Computed values

With DFT-r2SCAN, we obtain for SrSn$_{2}$F$_{6}$ (C2/c, no. 15) a hole mass along the b-axis of 1.7 m0, a valence-band hole effective mass at an angle of 21° to the reciprocal axis c* of 2.5 m0 and a m$_{h}$* at 4° from [10$\bar{1}$] of 6.0 m0.
Calculations on Hf$_{3}$Zr$_{2}$Ni$_{2}$ (C2/m, no. 12) with DFT-r2SCAN yield an average QTAIM charge of Hf of 0.70 e, an average QTAIM charge of Zr of 0.93 e and an average QTAIM charge of Ni of -1.98 e.